Computed values

| crystal | space group | case | functional | remark | E_vac − E_VBM [eV] | lab value |
|---|---|---|---|---|---|---|
| Hf4S7Se | - | neutral S vacancy (site 2 of 7) in a sheet, cell size N_atoms = 36 | HSE12 | - | 4.87 | - |
| BiAgSF2 | Cmcm, #63 | (100)-oriented surface, 3.8-Å-thick slab | HISS+SOC | - | 7.42 | - |
| rock-salt PbTe | Fm-3m | (110) surface, 13.7 Å film | r2SCAN | - | 4.92 | PbTe (Fm-3m): ionisation energy 5 eV (photoemission threshold) |
| Ba4As2O | I4mm, #107 | (100)-oriented surface, 12.6-Å-thick slab | r2SCAN | - | 2.21 | - |
| Ag2CdSiS3Te | Cm | (010) surface, 11.8 Å film | r2SCAN | - | 5.93 | - |
| Cd4SSe3 | C2/m | (010) surface, 3.9 Å film | r2SCAN | - | 5.49 | - |
| β-ZrBaF6 | - | (110)-oriented surface, 6.3-Å-thick slab | HSE06 | - | 9.63 | - |
| BeP2 | P4_12_12, #92 | (001)-oriented surface, 12.7-Å-thick slab | MGGAC | - | 5.92 | - |
| Hf2S2SeTe | Pm | sheet, 1 layer | r2SCAN+D3(BJ) | - | 5.21 | - |
| InAsS3 | - | neutral S vacancy (next to 1 As and 2 In) in a sheet, cell size N_atoms = 20 | r2SCAN | doubtful | 5.66 | - |
| Ga3In2As2Sb3 | Imm2, #44 | (100)-oriented surface, 8.6-Å-thick slab | rev-vdW-DF2 | - | 4.51 | - |
| GaInAs2 | P-4m2, #115 | (100)-oriented surface, 6.2-Å-thick slab | HSE06 | - | 5.24 | - |
| MnGe4Se5 | - | slab cut parallel to the (100) plane, ~9 Å thick, outermost Ge replaced by Sn | PBEsol | - | 3.83 | - |
| SnBa2Te3 | C2/c, #15 | (001)-oriented surface, 4.5-Å-thick slab | HISS | - | 4.35 | - |
| CaZrO3 | R3c | (11-20) surface, 11.3 Å film | MS1 | - | 5.96 | - |
| Tl2HSBr | - | slab cut parallel to the (100) plane, film thickness ~12 Å, plane indexed on the ordered lattice | r2SCAN | - | 5.04 | - |
| celestine (SrSO4) | Pnma | (001) surface, 6.9 Å film | r2SCAN | - | 7.48 | - |
| CaO4Cl2 | Ccce | sheet, 2 layers | LDA | - | 4.83 | - |
| MoK2O2S2 | C2/c, #15 | (001)-oriented surface, 12.3-Å-thick slab | PBEsol | - | 5.83 | - |
| Mg3N2 | P6_3/mmc, #194 | (10-10)-oriented surface, 9.0-Å-thick slab | HSE12 | - | 4.08 | - |
| TaFr2OCl5 | I4mm, #107 | (100)-oriented surface, 3.5-Å-thick slab | r2SCAN | - | 6.70 | - |
| Cu2Ca2AsSb | P-6m2, #187 | (11-20)-oriented surface, 8.6-Å-thick slab | PBEsol | - | 3.97 | - |
| Zn3CdS4 | Cm, #8 | (010)-oriented surface, 5.8-Å-thick slab | GAM | - | 6.22 | - |
| Sn2Pb3Se2Te3 | R3m, #160 | (11-20)-oriented surface, 8.8-Å-thick slab | HSE06 | - | 4.79 | - |
| BaCaCdAs2 | Cmc21 | (100) surface, 8.8 Å film | r2SCAN | - | 3.83 | - |
| Bi2ZnBa2 | Cmc2_1, #36 | (100)-oriented surface, 7.3-Å-thick slab | EV93 | - | 3.01 | - |
| AlGaSb2 | Pca2_1, #29 | (110)-oriented surface, 10.6-Å-thick slab | rev-vdW-DF2 | - | 4.54 | - |
| Sb2SeTe2 | C2/m, #12 | two-dimensional (2D) nanosheet, 2L | LDA | - | 5.12 | - |
| SrPSe3 | P2_1/c, #14 | (100)-oriented surface, 11.5-Å-thick slab | vdW-DF3-opt1 | - | 5.50 | - |
| Ga2InBAs4 | Cm, #8 | (010)-oriented surface, 9.8-Å-thick slab | HSE06 | - | 5.29 | - |
| BiLaO3 | Pnma, #62 | (100)-oriented surface, 9.7-Å-thick slab | HSE06 | - | 5.92 | - |
| In4GaAs4Sb | Imm2 | (010) surface, 8.6 Å film | HSE06 | - | 5.00 | - |